DFT results

- VTa3O8 in C222: SevenNet-0 (machine-learned potential) (remark: doubtful: it relaxed to a cell whose proportions differ from the given one's by over 8%) shear modulus (Hill average) 27.61 GPa, Young's modulus (Hill average) 77.45 GPa, highest zone-centre vibration of the computed cell 650.2 cm⁻¹, Poisson's ratio (Hill average) 0.403, longitudinal speed of sound in a polycrystal 4.734 km/s, transverse speed of sound in a polycrystal 1.911 km/s
- MoW3S2O6 in Cm: PET-MAD-S 1.6+D3(BJ) (machine-learned potential) shear modulus (Hill average) 53.00 GPa, Young's modulus (Hill average) 137.6 GPa, highest zone-centre vibration of the computed cell 724.9 cm⁻¹, energy of mixing from W3MoS8 and W3MoO8 in the Imm2 structure 30.95 meV/atom, Poisson's ratio (Hill average) 0.298
- Al3Ga2In3PN7 in Cm: PET-OMat-S (machine-learned potential) shear modulus (Hill average) 64.64 GPa, Young's modulus (Hill average) 166.4 GPa, highest zone-centre vibration of the computed cell 725.5 cm⁻¹, energy of mixing from In3Ga2Al3P8 and In3Ga2Al3N8 in the Cm structure 72.36 meV/atom, Poisson's ratio (Hill average) 0.287, Vickers hardness (empirical estimate) 9.760 GPa
- Sn4Se7S in R3m: PET-OMAD-S (machine-learned potential) shear modulus (Hill average) 23.50 GPa, Young's modulus (Hill average) 57.51 GPa, highest zone-centre vibration of the computed cell 275.2 cm⁻¹, energy of mixing from SnS2 and SnSe2 in the Fd-3m structure 2.753 meV/atom, Poisson's ratio (Hill average) 0.224, longitudinal speed of sound in a polycrystal 3.396 km/s